Simulation summary

DD-r²SCAN gives Sn at the Al position (Sn<sub>Al</sub>) in zinc-blende AlAs (energetically preferred configuration in each charge state) (remark: not checked against measurements) a relaxation volume (charge +1, Fermi level at the valence band top) of 9.4 Å³, a relaxation volume (charge +1, Fermi level at the conduction band bottom) of 6.5 Å³, a slope of the formation energy with tensile biaxial strain in the (001) plane (charge +1, Fermi level at the valence band top) of -48 meV/% and a slope of the formation energy with tensile strain under uniaxial stress along [110] (charge +1, Fermi level at the valence band top) of -24 meV/%. r2SCAN meta-GGA predicts that As at the N position complexed with Be at the Ga position (As<sub>N</sub>–Be<sub>Ga</sub>) in wurtzite GaN (P6<sub>3</sub>mc, #186) (energetically preferred configuration in each charge state) (remark: not checked against measurements) has a relaxation volume (charge 0) of 8.7 Å³, a slope of the formation energy with tensile biaxial strain in the (001) plane (charge 0) of -140 meV/%, a slope of the formation energy with tensile strain under uniaxial stress along [100] (charge 0, minimum over orientations) of -60 meV/% and a slope of the formation energy with tensile strain under uniaxial stress along [100] (charge 0, maximum over orientations) of -41 meV/%. DD-r²SCAN predicts that Y at the Al position complexed with a missing O atom (Y<sub>Al</sub>–v<sub>O</sub>) in α-Al<sub>2</sub>O<sub>3</sub> (R-3c, #167) (energetically preferred configuration in each charge state) (remark: not checked against measurements) has a relaxation volume (charge 0) of 9.3 Å³, a slope of the formation energy with tensile biaxial strain in the (001) plane (charge 0) of -359 meV/%, a slope of the formation energy with tensile strain under uniaxial stress along [100] (charge 0, minimum over orientations) of -132 meV/% and a slope of the formation energy with tensile strain under uniaxial stress along [100] (charge 0, maximum over orientations) of -121 meV/%. DD-r²SCAN predicts that La at the Hf position complexed with S at the O position (La<sub>Hf</sub>–S<sub>O</sub>) in monoclinic HfO<sub>2</sub> (P2<sub>1</sub>/c, #14) (energetically preferred configuration in each charge state) (remark: not checked against measurements) has a relaxation volume (charge +1, Fermi level at the valence band top) of 18.8 Å³, a relaxation volume (charge +1, Fermi level at the conduction band bottom) of 20.0 Å³, a slope of the formation energy with tensile biaxial strain in the (001) plane (charge +1, Fermi level at the valence band top) of -515 meV/% and a slope of the formation energy with tensile strain under uniaxial stress along [100] (charge +1, Fermi level at the valence band top) of -138 meV/%. HSE06 hybrid DFT predicts that interstitial N (N<sub>i</sub>) in bromellite (BeO) (lowest-energy structure on the migration pathway) (remark: not checked against measurements) has a relaxation volume (charge -3, Fermi level at the valence band top) of 24.0 Å³ and a relaxation volume (charge -3, Fermi level at the conduction band bottom) of 0.0 Å³. DD-r²SCAN gives Ca at the Ga position complexed with Fe at the Ga position (Ca<sub>Ga</sub>–Fe<sub>Ga</sub>) in monoclinic Ga<sub>2</sub>O<sub>3</sub> (energetically preferred configuration in each charge state) (remark: not checked against measurements) a relaxation volume (charge 0) of 11.2 Å³. r2SCAN meta-GGA gives migration of the Cl interstitial in RuTi (Pm-3m, #221) (at the highest-energy saddle point for 3D diffusion, Cl coordinated by 3 Ru and 2 Ti) (remark: rough, from a coarse k-mesh) a relaxation volume of 22.7 Å³. DD-r²SCAN predicts that vanadium at the Y position in cubic Y<sub>2</sub>O<sub>3</sub> (energetically preferred configuration in each charge state) (remark: not checked against measurements) has a relaxation volume (charge +1, Fermi level at the valence band top) of -15.0 Å³ and a relaxation volume (charge +1, Fermi level at the conduction band bottom) of -10.4 Å³.